According to r2SCAN+rVV10, silver magnesium tin telluride (AgMgSn2Te4) (P2/m) has a ρλ along the worst axis of 46.6 ×10⁻¹⁶ Ω m².